Calculated properties

triclinic HfLi7NaO6 in P1 by GGA-PBE -> calculated E_g 4.66 eV
tetragonal Al4CuPt in I422, In substituting for Al, 1 in 16 by DFT-LDA -> electronic density of states near the Fermi level (within about 0.4 eV) 0.357 states/eV per atom
trigonal CdS2SeZn2 in P3m1, (11-20) surface, 7.9 Å film by r²SCAN -> ⟨d_NN⟩ 2.348 Å, film thickness t from the outermost nuclear positions 7.015 Å, smallest interatomic separation 2.257 Å
monoclinic Y2O3 in C2/m by GGA-PBE -> calculated largest E_g near the Fermi energy 4.031 eV, calculated E_LUMO − E_HOMO 4.031 eV; vs observed: Y2O3 (Ia-3): band gap = 5.6 eV (approximate)